Simulation summary

1. ZnO (zinc oxide), substitutional Na impurity at the Zn site complexed with an O-site vacancy, charge -1, Cs symmetry: PBEsol at r2SCAN's lattice average Na–O bond length over 3 bonds to the defect Na 2.179 Å